a-In-Ga-O (cation ratio In:Ga = 2:1), O atom (bonded to 3 In and 1 Ga; 3.14 Å from the defect) at interstitial H (charge -1; as a hydroxyl; nearest metals In at 2.5 Å, Ga at 2.6 Å, In at 2.6 Å, In at 2.7 Å and In at 3.3 Å) / LAK on r2SCAN geometries (remark: such values missed their lab check; a learned potential made the glass; metals trap two of the electrons, and in HSE06 such forms are almost never as stable as charge +1) / C_Q (e²qQ/h) of ¹⁷O -1.37 MHz
amorphous In-Ga-Zn-O (In:Ga:Zn = 5:1:3), O atom (bonded to 2 In and 2 Zn; 3.26 Å from the defect) at an O vacancy holding one H (charge -1; as H on metal; the missing O was bonded to 4 In; nearest metals In at 1.8 Å, In at 1.9 Å, In at 2.1 Å, In at 2.8 Å and Ga at 3.7 Å) / r²SCAN (remark: such values missed their lab check; a learned potential made the glass; it may ionize in a larger cell; metals trap two of the electrons, and in HSE06 such forms are almost never as stable as charge +1) / C_Q (e²qQ/h) of ¹⁷O 2.60 MHz / EFG tensor asymmetry 0.83
amorphous In-Ga-Zn-O (In:Ga:Zn = 1:1:2), O atom (bonded to 1 In and 3 Zn; 3.49 Å from the defect) at interstitial H (charge +1; as a hydroxyl; nearest metals Zn at 2.3 Å, Zn at 2.4 Å, Ga at 2.8 Å, Zn at 3.1 Å and Ga at 3.2 Å) / LAK on r2SCAN geometries (remark: such values missed their lab check; a learned potential made the glass) / C_Q (e²qQ/h) of ¹⁷O 2.04 MHz
amorphous In-Ga-Zn-O (In:Ga:Zn = 3:2:1), O atom (bonded to 2 In and 1 Ga; 3.08 Å from the defect) at an O vacancy holding one H (charge -1; as H on metal; the missing O was bonded to 4 In; nearest metals In at 1.9 Å, In at 2.1 Å, In at 2.4 Å, In at 2.9 Å and Ga at 3.5 Å) / r²SCAN (remark: such values missed their lab check; a learned potential made the glass; it may ionize in a larger cell; metals trap two of the electrons, and in HSE06 such forms are almost never as stable as charge +1) / C_Q (e²qQ/h) of ¹⁷O 4.98 MHz / EFG tensor asymmetry 0.30
amorphous In-Ga-Zn oxide (In:Ga:Zn = 2:3:1), O atom (bonded to 3 Ga; 2.55 Å from the defect) at interstitial H (charge -1; as H on metal; nearest metals Ga at 1.5 Å, Ga at 2.4 Å, Ga at 2.8 Å, Ga at 3.1 Å and Ga at 3.3 Å) / r²SCAN (remark: such values missed their lab check; a learned potential made the glass; usually not the lowest form at this charge; includes a lasting rearrangement of the glass) / C_Q (e²qQ/h) of ¹⁷O 4.40 MHz / EFG tensor asymmetry 0.58
amorphous In-Ga-Zn-O (In:Ga:Zn = 5:1:6), O atom (bonded to 2 In and 2 Zn; 2.94 Å from the defect) at an O vacancy holding one H (charge +1; as H on metal; the missing O was bonded to 2 In and 2 Zn; nearest metals In at 1.8 Å, In at 2.1 Å, Zn at 2.4 Å, Zn at 2.7 Å and Zn at 2.9 Å) / r²SCAN (remark: such values missed their lab check; a learned potential made the glass; includes a lasting rearrangement of the glass) / C_Q (e²qQ/h) of ¹⁷O -1.91 MHz / EFG tensor asymmetry 0.83
amorphous In-Ga-Zn-O (In:Ga:Zn = 1:4:1), O atom (bonded to 3 Ga; 3.34 Å from the defect) at interstitial H (charge -1; as H on metal; nearest metals Ga at 1.7 Å, Zn at 1.9 Å, Ga at 2.5 Å, Ga at 2.6 Å and Ga at 3.2 Å) / LAK on r2SCAN geometries (remark: such values missed their lab check; a learned potential made the glass; usually not the lowest form at this charge) / C_Q (e²qQ/h) of ¹⁷O 6.15 MHz
a-In-Ga-O (cation ratio In:Ga = 3:1), O atom (bonded to 4 In; 2.77 Å from the defect) at an O vacancy (charge 0; the missing O was bonded to 4 In; nearest metals In at 1.8 Å, In at 2.0 Å, In at 2.4 Å, In at 2.6 Å and In at 3.3 Å) / LAK on r2SCAN geometries (remark: such values missed their lab check; a learned potential made the glass; it may ionize in a larger cell) / C_Q (e²qQ/h) of ¹⁷O 2.94 MHz
amorphous In-Ga-Zn-O (In:Ga:Zn = 2:1:3), O atom (bonded to 2 In and 2 Zn; 3.37 Å from the defect) at an O vacancy holding two H (charge +2; as one H on metal and a hydroxyl; the missing O was bonded to 4 In; nearest metals In at 2.2 Å, In at 2.2 Å, In at 2.5 Å, Zn at 3.0 Å and In at 3.1 Å) / HSE06 on r2SCAN geometries (remark: such values missed their lab check; a learned potential made the glass; includes a lasting rearrangement of the glass) / C_Q (e²qQ/h) of ¹⁷O 3.22 MHz
amorphous In-Ga-Zn-O (In:Ga:Zn = 2:1:1), O atom (bonded to 1 In, 1 Ga and 1 Zn; 3.86 Å from the defect) at an O vacancy (charge +2; the missing O was bonded to 1 In and 2 Ga; nearest metals Ga at 1.7 Å, Ga at 2.2 Å, In at 2.3 Å, Zn at 3.1 Å and In at 3.3 Å) / HSE06 on r2SCAN geometries (remark: such values missed their lab check; a learned potential made the glass; includes a lasting rearrangement of the glass) / C_Q (e²qQ/h) of ¹⁷O 4.63 MHz
a-Ga-Zn-O (cation ratio Ga:Zn = 1:1), O atom (bonded to 3 Ga; 3.12 Å from the defect) at an O vacancy with one H 2.2 Å away (charge -1; as H on metal; the missing O was bonded to 2 Ga and 2 Zn; the metals nearest to the vacant site are Ga at 1.4 Å, Ga at 1.6 Å, Zn at 2.1 Å, Zn at 2.6 Å and Zn at 2.7 Å) / LAK on r2SCAN geometries (remark: such values missed their lab check; a learned potential made the glass; metals trap two of the electrons) / C_Q (e²qQ/h) of ¹⁷O 5.05 MHz
a-In-Ga-O (cation ratio In:Ga = 1:1), O atom (bonded to 1 In and 2 Ga at 1.82 to 2.07 Å), pristine structure from quench run 5 / LAK on r2SCAN geometries (remark: such values missed their lab check; a learned potential made the glass) / C_Q (e²qQ/h) of ¹⁷O 4.46 MHz
amorphous In-Ga-Zn-O (In:Ga:Zn = 1:1:4), O atom (bonded to 1 Ga and 2 Zn; to 1 Ga and 3 Zn without the defect; 3.51 Å from the defect) at an O vacancy with one H 4.2 Å away (charge -1; as H on metal; the missing O was bonded to 4 Zn; the metals nearest to the vacant site are Zn at 1.5 Å, Zn at 1.7 Å, In at 2.1 Å, Zn at 2.7 Å and Zn at 3.3 Å) / LAK on r2SCAN geometries (remark: such values missed their lab check; a learned potential made the glass; it may ionize in a larger cell; metals trap two of the electrons, and in HSE06 such forms are almost never as stable as charge +1) / C_Q (e²qQ/h) of ¹⁷O 3.68 MHz
a-Ga-Zn-O (cation ratio Ga:Zn = 5:1), O atom (bonded to 2 Ga and 1 Zn at 1.85 to 1.89 Å), pristine structure from quench run 8 / r2SCAN with semicore states (remark: such values missed their lab check; a learned potential made the glass) / C_Q (e²qQ/h) of ¹⁷O 6.21 MHz
amorphous Ga-Zn oxide (Ga:Zn = 1:2), O atom (bonded to 1 Ga and 2 Zn; 2.52 Å from the defect) at an O vacancy (charge 0; the missing O was bonded to 4 Zn; nearest metals Zn at 1.7 Å, Zn at 1.8 Å, Zn at 2.0 Å, Zn at 3.1 Å and Zn at 3.3 Å) / LAK on r2SCAN geometries (remark: such values missed their lab check; a learned potential made the glass) / C_Q (e²qQ/h) of ¹⁷O 3.83 MHz
a-Ga-Zn-O (cation ratio Ga:Zn = 2:1), O atom (of a hydroxyl; neighbours Ga at 1.90 Å (which has 4 O), Zn at 2.11 Å (5 O), Zn at 2.14 Å (5 O); H at 1.000 Å; 1.0 Å from the defect) at interstitial H (charge +1; as a hydroxyl; nearest metals Ga at 2.3 Å, Zn at 2.4 Å, Ga at 2.5 Å, Ga at 2.5 Å and Zn at 2.6 Å) / r²SCAN (remark: such values missed their lab check; a learned potential made the glass; the sign means little, as η is near 1) / C_Q (e²qQ/h) of ¹⁷O 4.49 MHz / EFG tensor asymmetry 0.88
amorphous In-Zn oxide (In:Zn = 5:1), O atom (bonded to 3 In; to 3 In and 1 Zn without the defect; 3.71 Å from the defect) at an O vacancy holding one H (charge +1; as H on metal; the missing O was bonded to 1 In and 2 Zn; nearest metals Zn at 1.8 Å, Zn at 1.9 Å, In at 2.0 Å, In at 3.2 Å and In at 3.7 Å) / LAK on r2SCAN geometries (remark: such values missed their lab check; a learned potential made the glass) / C_Q (e²qQ/h) of ¹⁷O 5.01 MHz
amorphous In-Ga-Zn oxide (In:Ga:Zn = 3:1:1), O atom (bonded to 3 In and 1 Ga; to 3 In, 1 Ga and 1 Zn without the defect; 4.00 Å from the defect) at an O vacancy (charge 0; the missing O was bonded to 4 In; nearest metals In at 1.9 Å, In at 2.3 Å, In at 2.6 Å, In at 2.6 Å and In at 2.8 Å) / r²SCAN (remark: such values missed their lab check; a learned potential made the glass; it may ionize in a larger cell) / C_Q (e²qQ/h) of ¹⁷O 1.99 MHz / EFG tensor asymmetry 0.38
amorphous In-Ga oxide (In:Ga = 1:2), O atom (bonded to 1 In and 2 Ga at 1.89 to 2.09 Å), defect-free, quenched sample 5 / r2SCAN with semicore states (remark: such values missed their lab check; a learned potential made the glass) / C_Q (e²qQ/h) of ¹⁷O 4.54 MHz
a-In-Zn-O (cation ratio In:Zn = 1:1), O atom (bonded to 3 In and 1 Zn at 1.93 to 2.29 Å), pristine structure from quench run 7 / LAK on r2SCAN geometries (remark: such values missed their lab check; a learned potential made the glass) / C_Q (e²qQ/h) of ¹⁷O 2.01 MHz
amorphous In-Zn oxide (In:Zn = 1:2), O atom (bonded to 1 In and 2 Zn at 1.92 to 2.07 Å), defect-free, quenched sample 3 / LAK on r2SCAN geometries (remark: such values missed their lab check; a learned potential made the glass) / C_Q (e²qQ/h) of ¹⁷O 4.16 MHz
amorphous In-Ga-Zn-O (In:Ga:Zn = 3:1:2), O atom (bonded to 3 In and 1 Zn; 3.17 Å from the defect) at an O vacancy with one H 4.4 Å away (charge -1; as H on metal; the missing O was bonded to 3 In; the metals nearest to the vacant site are In at 1.5 Å, In at 2.2 Å, Ga at 2.5 Å, In at 2.7 Å and In at 3.5 Å) / r²SCAN (remark: such values missed their lab check; a learned potential made the glass; it may ionize in a larger cell; metals trap two of the electrons, and in HSE06 such forms are almost never as stable as charge +1; includes a lasting rearrangement of the glass) / C_Q (e²qQ/h) of ¹⁷O -1.83 MHz / EFG tensor asymmetry 0.48
a-In-Ga-O (cation ratio In:Ga = 1:5), O atom (bonded to 4 Ga; 3.15 Å from the defect) at an O vacancy (charge +2; the missing O was bonded to 3 Ga; nearest metals Ga at 1.8 Å, Ga at 2.0 Å, Ga at 2.3 Å, Ga at 2.5 Å and Ga at 3.2 Å) / LAK on r2SCAN geometries (remark: such values missed their lab check; a learned potential made the glass; includes a lasting rearrangement of the glass) / C_Q (e²qQ/h) of ¹⁷O -3.06 MHz
a-Ga2O3, O atom (bonded to 3 Ga; 2.89 Å from the defect) at an O vacancy holding one H (charge +1; as H on metal; the missing O was bonded to 3 Ga; nearest metals Ga at 1.9 Å, Ga at 2.2 Å, Ga at 2.2 Å, Ga at 3.2 Å and Ga at 3.4 Å) / r²SCAN (remark: such values missed their lab check; a learned potential made the glass) / C_Q (e²qQ/h) of ¹⁷O 5.65 MHz / EFG tensor asymmetry 0.15
amorphous In-Ga-Zn-O (In:Ga:Zn = 4:1:1), O atom (bonded to 3 In and 1 Zn; 2.87 Å from the defect) at an O vacancy holding one H (charge -1; as H on metal; the missing O was bonded to 2 In, 1 Ga and 1 Zn; nearest metals Zn at 2.0 Å, In at 2.2 Å, In at 2.3 Å, Ga at 2.5 Å and Ga at 3.3 Å) / HSE06 on r2SCAN geometries (remark: such values missed their lab check; a learned potential made the glass; it may ionize in a larger cell; metals trap two of the electrons, and in HSE06 such forms are almost never as stable as charge +1) / C_Q (e²qQ/h) of ¹⁷O 4.04 MHz
amorphous In-Ga-Zn oxide (In:Ga:Zn = 1:3:6), O atom (bonded to 2 Ga and 1 Zn at 1.85 to 1.99 Å), defect-free, quenched sample 7 / LAK on r2SCAN geometries (remark: such values missed their lab check; a learned potential made the glass) / C_Q (e²qQ/h) of ¹⁷O 5.51 MHz
a-In-Zn-O (cation ratio In:Zn = 1:3), O atom (bonded to 4 Zn; 3.56 Å from the defect) at interstitial H (charge +1; as a hydroxyl; nearest metals Zn at 2.3 Å, Zn at 2.4 Å, Zn at 2.5 Å, Zn at 2.8 Å and In at 3.3 Å) / LAK on r2SCAN geometries (remark: such values missed their lab check; a learned potential made the glass; includes a lasting rearrangement of the glass) / C_Q (e²qQ/h) of ¹⁷O 1.58 MHz
amorphous In-Ga-Zn oxide (In:Ga:Zn = 2:1:2), O atom (bonded to 1 In, 1 Ga and 1 Zn; 2.98 Å from the defect) at interstitial H (charge -1; as a hydroxyl; nearest metals In at 2.6 Å, In at 2.7 Å, Ga at 2.7 Å, In at 2.8 Å and In at 3.0 Å) / r²SCAN (remark: such values missed their lab check; a learned potential made the glass; it may ionize in a larger cell; metals trap two of the electrons, and in HSE06 such forms are almost never as stable as charge +1; includes a lasting rearrangement of the glass; the sign means little, as η is near 1) / C_Q (e²qQ/h) of ¹⁷O 3.11 MHz / EFG tensor asymmetry 0.91
a-InGaZnO4 cooled at a rate of 270 × 10¹² K/s, O atom (bonded to 1 Ga and 2 Zn; 2.88 Å from the defect) at an O vacancy holding one H (charge -1; as H on metal; the missing O was bonded to 1 In, 1 Ga and 2 Zn; nearest metals Ga at 1.7 Å, Zn at 1.9 Å, In at 2.1 Å, Zn at 2.2 Å and Zn at 3.4 Å) / LAK on r2SCAN geometries (remark: such values missed their lab check; a learned potential made the glass; metals trap two of the electrons, and in HSE06 such forms are almost never as stable as charge +1) / C_Q (e²qQ/h) of ¹⁷O 3.41 MHz
a-In2O3, O atom (bonded to 4 In at 2.10 to 2.28 Å), pristine structure from quench run 7 / LAK on r2SCAN geometries (remark: such values missed their lab check; a learned potential made the glass) / C_Q (e²qQ/h) of ¹⁷O -1.58 MHz
a-In-Zn-O (cation ratio In:Zn = 1:5), O atom (bonded to 4 Zn; 3.07 Å from the defect) at an O vacancy holding one H (charge +1; as H on metal; the missing O was bonded to 1 In and 3 Zn; nearest metals In at 2.0 Å, Zn at 2.1 Å, Zn at 2.3 Å, Zn at 3.1 Å and Zn at 3.2 Å) / r²SCAN (remark: such values missed their lab check; a learned potential made the glass) / C_Q (e²qQ/h) of ¹⁷O 1.88 MHz / EFG tensor asymmetry 0.65